Computed values

According to r²SCAN, tetragonal sodium cadmium orthophosphate (I-4, #82) (ε_biax = +3% in the (100) plane, all other strains zero) has an energy relative to the unstrained cell of 9.634 meV/atom and a mean in-plane stress, positive in tension of 3.131 GPa.
At the r2SCAN+D4 level, tetragonal Zn3Mg2Te5 (I-4m2, #119) (ε_[110] = -0.75%, uniaxial) shows an energy relative to the unstrained cell of 0.172 meV/atom and a uniaxial stress, positive in tension of -0.240 GPa.
According to r²SCAN, scheelite-type scandium orthovanadate (I4_1/a, #88) (ε_biax = +1.5% in the (001) plane, all other strains zero) has an energy relative to the unstrained cell of 6.387 meV/atom and a mean in-plane stress, positive in tension of 6.285 GPa.
At the rVV10 level, trigonal Ga4TeS3 (P3m1, #156) (-0.75% equibiaxial strain in (0001)) shows an energy relative to the unstrained cell of 0.947 meV/atom and a mean in-plane stress, positive in tension of -0.833 GPa.
At the GAM level, Al4PAs2Sb (P-42m) (+2.4% uniaxial strain along [110]) shows an energy relative to the unstrained cell of 4.275 meV/atom and a uniaxial stress, positive in tension of 2.347 GPa.
At the r2SCAN+D3(BJ) level, monoclinic niobium diphosphide (C2/m, #12) (+1% equibiaxial strain in (001)) shows an energy relative to the unstrained cell of 3.193 meV/atom and a mean in-plane stress, positive in tension of 3.178 GPa.
At the LDA level, GaAlSeS (P3m1) (-1% biaxial strain in the (0001) plane) shows an energy relative to the unstrained cell of 1.734 meV/atom and a mean in-plane stress, positive in tension of -1.253 GPa.
At the AM05 level, tetragonal InZnAgMn (P4mm, #99) (ε_[110] = -2.25%, uniaxial) (remark: doubtful) shows an energy relative to the unstrained cell of 2.082 meV/atom.
According to GGA-PBEsol, trigonal Sr2CN2F2 (P-3m1, #164) (ε = +1% along [1-100], all other strain components zero) has an energy relative to the unstrained cell of 0.498 meV/atom and a uniaxial stress, positive in tension of 0.960 GPa.
According to PET-OMAD-S (machine-learned potential), hexagonal Zn2BeSTe2 (P6_3mc, #186) (ε_biax = +3% in the (11-20) plane, all other strains zero) has an energy relative to the unstrained cell of 17.44 meV/atom and a mean in-plane stress, positive in tension of 3.761 GPa.
According to LDA, cubic Pb3SnIr2 (Pn-3m, #224) (sheared by +4.5% between the [001] and [110] axes) (remark: doubtful) has an energy relative to the unstrained cell of 1.087 meV/atom.
According to r²SCAN, triclinic AlTlZnSe3Te (P1, #1) (ε_biax = -1.5% in the (001) plane, all other strains zero) has an energy relative to the unstrained cell of 3.574 meV/atom and a mean in-plane stress, positive in tension of -1.419 GPa.
At the SevenNet-0+D3(BJ) (machine-learned potential) level, tetragonal Sc3LuS4F4 (I4mm, #107) (+2.25% equibiaxial strain in (110)) shows an energy relative to the unstrained cell of 6.898 meV/atom and a mean in-plane stress, positive in tension of 3.338 GPa.
According to r²SCAN, theta-aluminum(III) oxide (C2/m, #12) (ε_biax = +2% in the (001) plane, all other strains zero) has an energy relative to the unstrained cell of 11.03 meV/atom and a mean in-plane stress, positive in tension of 9.137 GPa.
According to PET-MAD-S 1.6 (machine-learned potential), monoclinic HgCs2Po2 (C2/m, #12) (ε_[001] = +1%, uniaxial) has an energy relative to the unstrained cell of 0.499 meV/atom and a uniaxial stress, positive in tension of 0.106 GPa.
At the r²SCAN level, Ca4ZnO5 (I4) (+1.8% shear strain between [001] and [110]) shows an energy relative to the unstrained cell of 0.970 meV/atom and a shear stress of 1.327 GPa.
At the EAM (force field) level, orthorhombic AuTa4 (Fmmm, #69) (-1% equibiaxial strain in (010)) (remark: doubtful: it relaxed to a cell whose proportions differ from the given one's by over 8%) shows an energy relative to the unstrained cell of 2.999 meV/atom and a mean in-plane stress, positive in tension of -2.683 GPa.
According to HSE, 4H-Ag (P63/mmc) (+1% biaxial strain in the (0001) plane) (remark: doubtful) has an energy relative to the unstrained cell of 1.782 meV/atom.
According to OFR2, trigonal silver aluminium diselenide (P3m1, #156) (ε_biax = -1.5% in the (0001) plane, all other strains zero) has an energy relative to the unstrained cell of 5.100 meV/atom and a mean in-plane stress, positive in tension of -2.517 GPa.
According to r²SCAN, RaS2 (C2/c) (-0.8% biaxial strain in the (001) plane) has an energy relative to the unstrained cell of 0.627 meV/atom and a mean in-plane stress, positive in tension of -0.399 GPa.
According to PET-OMat-S (machine-learned potential), rhombohedral caesium hexafluoroosmate(V) (R-3, #148) (ε = +3% along [1-100], all other strain components zero) has an energy relative to the unstrained cell of 2.928 meV/atom and a uniaxial stress, positive in tension of 0.510 GPa.
According to GGA-PBEsol, wurtzite beryllium monosulfide (P6_3mc, #186) (ε_biax = +1.5% in the (11-20) plane, all other strains zero) has an energy relative to the unstrained cell of 4.290 meV/atom and a mean in-plane stress, positive in tension of 3.469 GPa.
At the GGA-PBEsol level, rhombohedral MoLi3O3F3 (R3, #146) (+1% equibiaxial strain in (0001)) shows an energy relative to the unstrained cell of 0.867 meV/atom and a mean in-plane stress, positive in tension of 1.337 GPa.
According to PET-OMat-S (machine-learned potential), 27R-SiC (R3m) (+2% uniaxial strain along [0001], other dimensions held) has an energy relative to the unstrained cell of 6.689 meV/atom and a uniaxial stress, positive in tension of 10.03 GPa.